First-principles data

At the DFT-r2SCAN level, AgMg2InTe4 (P-42m, #111) shows a V/N of 33.9 Å³ per atom.
According to r²SCAN+rVV10, Sc4Nb20S41 (R3m) has a V/N of 19.7 Å³ per atom.